Calculated properties

| compound | symmetry | case | method | remark | formation energy (charge +1, Fermi level at VBM) [eV] | formation energy (charge 0, Fermi level at VBM) [eV] |
|---|---|---|---|---|---|---|
| monoclinic Ba1 Ca5 Te6 | C2/m, #12 | La at the Ca position (La_Ca), site 4g at 0 0.33 0, in the growth that favours it most | r2SCAN+rVV10 with HSE06 band edges | further charges may be stable | -1.67 | 0.55 |